DFT results

We ran DFT (r2SCAN) on ordered Cs<sub>1.5</sub>Rb<sub>0.5</sub>Li<sub>2</sub>SiO<sub>4</sub> (P1) and found that its avg. distance from Cs to its 5 NNs is 3.075 Å.